Compound  Symmetry  System  Functional  Static permittivity, as AMSET was given it  Polar phonon's effective energy [meV]
YScSe3  Pnma  temperature: 600, bands: hse06, carriers: electrons, doping: 19  phonons at Γ and the response to a field (r²SCAN+rVV10)  20.9  31